First-principles data

Crystal	System	Theory	Remark	Result
a-SiO2 with Si-CH3 species at an areal density of 4.1 nm⁻²	etch step (*O)3Si(CH3) + H2O(g) → (*O)2Si(CH3)(OH) + *OH (H2O breaking the Si-O back bond), at the Si atom initially coordinated to three O at 1.61, 1.64 and 1.66 Å and one C at 1.84 Å, breaking the 1.66 Å bond, 1.45 nm² supercell	HSE06-D3(BJ)//r²SCAN+rVV10	not checked against measurements; one patch of a glass that a learned potential made; one site of one small amorphous model	ΔE_ads prior to reaction (< 0 when bound) -0.40 eV; ΔE_r for the best of the sites examined (separated reactants to product) -1.37 eV
Si(100)(2×1)-H, one H atop each dimer atom	etch step (*Ge)(*Si)(*SiH)SiH + HCl(g) → (*Si)(*SiH)SiHCl + *GeH (HCl breaking the Si-Ge back bond; Ge in place of one of the site's Si neighbours), cell area 1.18 nm²	RPBE//r²SCAN+rVV10	not checked against measurements	ΔE_ads before reaction (negative if bound) 0.14 eV; reaction energy referenced to the separated reactants 0.37 eV
F-covered Si0.5Ge0.5(100) surface (2×1, 1 F on each dimer atom)	etch step (*Ge)(*Si)SiF2 + HF(g) → (*Ge)SiF3 + *SiH (HF breaking the Si-Si back bond; once the site has reacted with 1 F2), at the Si that starts bonded to F at 1.59, F at 1.59, Si at 2.34 and Ge at 2.38 Å, whose 2.34 Å bond breaks, 1.22 nm² cell	HSE06-D3(BJ)//r²SCAN+rVV10	not checked against measurements; one random arrangement of the alloy	ΔE_ads prior to reaction (< 0 when bound) -0.39 eV; ΔE_rxn from isolated reactants to product -1.06 eV
H-covered Ge(110)	reaction SiH2Cl2(g) + H* → SiH2Cl* + HCl(g) (exchange with a surface group; the two bonds swap partners) at a surface Ge atom, 1.36 nm² cell	HSE06-D3(BJ)//r²SCAN+rVV10	not checked against measurements	adsorption energy of the reactant before it reacts (negative values mean binding) -0.37 eV; reaction energy from separated reactants to separated products 0.36 eV; reaction energy ΔE, separated reactants → adsorbed products (before desorption) 0.17 eV; energy needed to release the adsorbed product into the gas phase 0.19 eV